{"formula": "lanthanum manganese copper phosphide (LaMnCuP2)", "sg": "F222, No. 22", "xc": "r2SCAN", "net magnetization [μ_B/atom]": 0.63}